Calculated properties

Compound	Symmetry	System	Functional	Remark	E_surf [J/m2]	expt.
BiF2Cl	Cmcm	(001) surface, 7.2 Å film	HSEsol	doubtful: it includes the strain energy of another functional's geometry	0.3	-
Ti6Ni2N(100) surface	C2/m	20.1 Å thick layer	PET-OMat-S (machine-learned potential)	-	2.2	-
TaNb2Ge6(001) surface	C222	6.7 Å thick layer	MACE-MPA-0 (machine-learned potential)	-	1.4	-
ZrO2(010) surface	C2/m	16.3 Å thick layer	vdW-DF3-opt1	doubtful: it includes the strain energy of another functional's geometry	1.5	ZrO2 (amorphous): mean surface energy 0.5 J/m² (surface in air, drop solution calorimetry)
Mg5In2Sn2	C2/m	(001) surface, 6.2 Å film	DFT (PBEsol)	-	0.6	-
Ca2Rh	I4/mcm	(100) surface, 10.4 Å film	DFT (PBEsol)	-	0.6	-
In2Te3(0001) surface	R-3c	13.3 Å thick layer	r2SCAN+D3(BJ)	doubtful: it includes the strain energy of another functional's geometry	0.2	-
tetragonal double perovskite Sr2ZnWO6(100) surface	-	8.3 Å thick layer	HSE06 hybrid DFT	-	1.1	-